crystal & symmetry & case & method & remark & result \\
\hline
cubic WN (tungsten mononitride) & Pm$\bar{3}$m, #221 & interstitial Hf atom (Hf$_{i}$) & PBEsol on r²SCAN geometries & not checked against measurements & dissolution energy of Hf, referenced to bulk Hf -1.63 eV \\
Sb_i in a-SiBCN:H (8% H) & - & charge +2, Fermi level at mid-gap, mean over cells' lowest sites & r²SCAN+rVV10 on r²SCAN geometries & not checked against measurements; the glass is a bond-switching model; the guest binds to a flaw of the glass in some cells; charge or spin leaves the guest in some cells; the glass settled further in some cells & dissolution energy relative to bulk Sb 2.53 eV; solution energy relative to a free antimony atom -0.26 eV \\
glassy TiO$_2$ & - & one N2 molecule, at one cell's lowest site, centred 1.77 Å from the nearest atom of the undisturbed glass, closest contact N to O 2.40 Å & PBE0-D3(BJ) on r²SCAN+rVV10 geometries & not checked against measurements; a learned potential made the glass; bonds of the glass change & solution energy (relative to the free gas, negative if bound) 0.79 eV \\
interstitially incorporated Co in amorphous Si$_4$O$_5$N$_2$ & - & charge -1, Fermi level at mid-gap, mean over cells' lowest sites & DD-PBE0 on r²SCAN geometries & not checked against measurements; a learned potential made the glass & solution energy relative to a free cobalt atom -0.33 eV \\
trigonal Ni$_2$Al$_3$ & P$\bar{3}$m1, #164 & Cl trapped at a vacancy of Al, the lowest of the inequivalent Al sites, Cl next to 3 Al and 1 Ni, host Ni displaced off the lattice sites, including the vacancy's formation, Cl taken from Cl2 gas, removed Al referred to the pure element & r2SCAN & not checked against measurements & E$_{sol}$ (no ZPE) 2.66 eV; E$_{sol}$ (with ZPE) 2.68 eV \\
interstitially incorporated Sr in amorphous HfO$_2$ & - & charge +2, Fermi level at mid-gap, mean over cells' lowest sites & r²SCAN+rVV10 on r²SCAN geometries & not checked against measurements; a learned potential made the glass; the glass settled further in some cells & dissolution energy relative to bulk Sr -3.82 eV; solution energy relative to a free strontium atom -5.80 eV \\
cubic NiSi$_2$ (nickel disilicide) & Fm$\bar{3}$m, #225 & interstitial Nb atom (Nb$_{i}$) & RPBE on r²SCAN geometries & not checked against measurements & dissolution energy of Nb, referenced to bulk Nb -0.08 eV \\
Ta & Im-3m & P trapped at a vacancy, P next to 14 Ta, including the vacancy's formation, P taken from PH3 with release of H2 & PBEsol on rescaled r²SCAN geometries & not checked against measurements & E$_{sol}$ (no ZPE) -0.58 eV; solution energy including r2SCAN zero-point energy -0.78 eV \\
hexagonal Ta$_5$N$_6$ & P6$_3$/mcm, #193 & interstitial O atom (O$_{i}$), most stable site, O taken from O2 gas & RPBE on rescaled r²SCAN geometries & not checked against measurements; the real crystal is probably full of vacancies, unlike this ideal one & E$_{sol}$ (no ZPE) 1.15 eV; solution energy including r2SCAN zero-point energy 1.21 eV \\
glassy GeO$_2$ & - & one N2 molecule, at one cell's lowest site, centred 2.89 Å from the nearest atom of the undisturbed glass, closest contact N to O 2.94 Å & PBE0-D3(BJ) on r²SCAN+rVV10 geometries & not checked against measurements; a learned potential made the glass & solution energy (relative to the free gas, negative if bound) -0.21 eV \\
interstitially incorporated Ba in amorphous Si$_2$N$_2$O & - & charge 0, mean over cells' lowest sites & r²SCAN+rVV10 on r²SCAN geometries & not checked against measurements; a learned potential made the glass; the guest binds to a flaw of the glass in some cells & dissolution energy relative to bulk Ba -2.39 eV; solution energy relative to a free barium atom -4.59 eV \\
IrSi & Pnma & Na on Si's site, rich limits set by the pure elements or spontaneous vacancies, ignoring other compounds & RPBE on r²SCAN geometries & not checked against measurements; may not be converged with the cell's size & dissolution energy of Na from bulk Na (Ir-rich) 2.28 eV; dissolution energy of Na from bulk Na (Si-rich) 3.61 eV \\
interstitially incorporated Ca in amorphous LaAlO$_3$ & - & charge +2, Fermi level at mid-gap, mean over cells' lowest sites & DD-PBE0 on r²SCAN geometries & not checked against measurements; a learned potential made the glass & solution energy relative to a free calcium atom -5.25 eV \\
an extra Mn atom in hydrogenated amorphous silicon carbonitride (SiCN:H) with 39% H & - & charge +1, Fermi level at mid-gap, mean over cells' lowest sites & DD-PBE0 on r²SCAN geometries & not checked against measurements; the glass is a bond-switching model & solution energy relative to a free manganese atom -0.46 eV \\
cubic PtAl$_2$ (platinum dialuminide) & Fm$\bar{3}$m, #225 & Co substitutional on Al (CoAl), rich limits set by the pure elements or spontaneous vacancies, ignoring other compounds & RPBE on r²SCAN geometries & not checked against measurements & dissolution energy of Co from bulk Co (Pt-rich) 0.34 eV; dissolution energy of Co from bulk Co (Al-rich) 1.66 eV \\
hexagonal Ti (titanium) & P6$_3$/mmc, #194 & interstitial S atom (S$_{i}$), most stable site, S next to 6 Ti, S taken from S2 gas & PBEsol on rescaled r²SCAN geometries & not checked against measurements & E$_{sol}$ (no ZPE) -2.75 eV; solution energy including r2SCAN zero-point energy -2.70 eV \\